DFT results

Compound	Space group	Functional	Distance to the next valence band [eV]
YInSnCl6	P312	r2SCAN+rVV10	0.95
K2Na3TlBr6	C2/m	r2SCAN+rVV10	0.84
K2PO2N	Cmcm	r2SCAN	0.28
CsTb(CO3)2	C2/c	r2SCAN	0.14
LaAg3S3	R-3	r2SCAN	0.00
La2SnO2S3	Pnma	r2SCAN	0.00
SrPrCuTe3	Cmcm	r2SCAN+rVV10	0.00
HgCdGe2O6	C2/c	r2SCAN	0.00
Ca4H6O	P42/nmc	r2SCAN	0.00
C12H12F6N2O4Si	P21/c	r2SCAN+rVV10	0.00
C14H16N2O5S	P-1	r2SCAN+rVV10	0.09
LiAgRhF5	C2/c	r2SCAN	0.02
MgBeTe2	Pmn21	r2SCAN+rVV10	0.12
Bi4Sb2S9	C2/c	r2SCAN+rVV10	0.00
KLaF4	Pnma	r2SCAN	0.00
SrMgAsF	P4/nmm	r2SCAN	0.00